{"compound": "amorphous gallium-zinc oxide (1:2 Ga:Zn)", "system": "Zn atom (bonded to 4 O; 2.76 Å from the defect) at interstitial H (charge -1; as a hydroxyl; nearest metals Ga at 2.3 Å, Zn at 2.4 Å, Ga at 2.6 Å, Ga at 2.7 Å and Zn at 2.8 Å)", "method": "HSE06 on r²SCAN geometries", "remark": "such values missed their lab check; a learned potential made the glass; it may ionize in a larger cell; metals trap two of the electrons, and in HSE06 such forms are almost never as stable as charge +1", "electric quadrupole interaction constant C_Q(⁶⁷Zn) [MHz]": -7.2}
{"compound": "amorphous gallium-zinc oxide (1:5 Ga:Zn)", "system": "Zn atom (neighbours O at 1.90, 1.91 and 1.98 Å; nearest metal Zn at 3.03 Å; 3.19 Å from the defect) at interstitial H (charge +1; as a hydroxyl; nearest metals Zn at 2.5 Å, Zn at 2.6 Å, Zn at 2.6 Å, Zn at 2.7 Å and Zn at 2.7 Å)", "method": "LAK on r²SCAN geometries", "remark": "such values missed their lab check; a learned potential made the glass; includes a lasting rearrangement of the glass", "electric quadrupole interaction constant C_Q(⁶⁷Zn) [MHz]": 50.6, "asymmetry ηQ of the quadrupole coupling tensor": 0.20}